DFT results

formula & symmetry & method & result \\
\hline
barium thioaluminate & No. 125 & r2SCAN+rVV10 & distance to the convex hull 6 meV atom⁻¹; cohesive energy 4.88 eV/atom; calculated density 3.01 g cm⁻³ \\
CdCa$_{2}$TeO$_{6}$ & No. 14 & r²SCAN & ΔH$_{f}$ -2.19 eV/atom \\